Calculated properties

When GaMg4Pb (P4/mmm) is calculated with DFT-r2SCAN, the electronic DOS in a window of about ±0.4 eV centered on the Fermi energy is 0.327 states/eV per atom, the Voigt–Reuss–Hill shear modulus is 27.62 GPa, the Hill-averaged Young's modulus is 68.48 GPa, the elastic constant C11 is 81.41 GPa, the elastic constant C12 is 20.61 GPa and the elastic constant C13 is 28.16 GPa.

We ran rev-vdW-DF2 on a neutral Cu vacancy in NbPtCu4 (F-43m) (24-atom cell, from the pure elements) (remark: doubtful: it includes the strain energy of another functional's geometry) and found that its formation energy is 0.57 eV.

When a neutral silver antisite on the yttrium site (AgY) in Ag5Y (F-43m) (24-atom supercell) is calculated with HISS, the electronic DOS in a window of about ±0.4 eV centered on the Fermi energy is 0.369 states/eV per atom.

When Fe4Pd3Pt2 (001) (C2/m) (15.3 Å thick) is calculated with PBEsol+DMFT, the largest long-lived d-shell local moment in the paramagnetic state is 2.920 μB and the instantaneous d-shell moment (maximum over sites) is 3.039 μB.

We ran DFT-HSE06 on Rh3Si (101) (I4/mcm) (6.5 Å thick) and found that its electron work function is 4.92 eV.

When antimony replacing selenium (SbSe) (site 1 of 3) in Ge4SSe3 (P21) (on 1 of 12 sublattice sites) is calculated with rVV10, the substitution energy is 1.57 eV.

We ran DFT-PBEsol on AgAuNi2Sn4 (010) (C2/m) (8.2 Å thick) and found that its electronic DOS in a window of about ±0.2 eV centered on the Fermi energy is 0.672 states/eV per atom.

When arsenic replacing nickel (AsNi) in CuAl2-type NiTa2 (I4/mcm) (on 1 of 8 sublattice sites) is calculated with MS0 (remark: doubtful: it includes the strain energy of another functional's geometry), the substitution energy is -0.94 eV.

When Cd3Hg2STe4 (010) (P1) (4.5 Å thick) is calculated with DFT-HSE06, the E_surf is 0.15 J/m^2.

We ran PBEsol+DMFT on F5FeH2K2O (C2/c) and found that its largest long-lived d-shell local moment in the paramagnetic state is 4.794 μB and its instantaneous d-shell moment (maximum over sites) is 4.813 μB.

We ran EAM (force field) on Au8Mg2Pd (C2/m) and found that its bulk elastic modulus is 134 GPa.

We ran DFT-PBEsol on rock-salt AsIn (110) (8.0 Å thick) and found that its electronic DOS in a window of about ±0.2 eV centered on the Fermi energy is 0.416 states/eV per atom.

We ran DFT-HSE06 on sodium replacing calcium (NaCa) in AlCa4Sn3 (C2/c) (on 1 of 16 sublattice sites) (remark: doubtful) and found that its electronic DOS in a window of about ±0.4 eV centered on the Fermi energy is 0.172 states/eV per atom.

We ran DFT (LDA) on BiSbSc2Ti2 (I4mm) and found that its electronic DOS in a window of about ±0.4 eV centered on the Fermi energy is 1.163 states/eV per atom.

When MoTi5 (P-1) is calculated with PET-MAD-S 1.6 (machine-learned potential), the E_form is -0.04 eV/atom.

When nitrogen replacing oxygen (NO) (2-fold site) in LiNbO3 (Pm) (on 1 of 18 sublattice sites) is calculated with AM05 (remark: doubtful: it includes the strain energy of another functional's geometry), the substitution energy is 5.05 eV.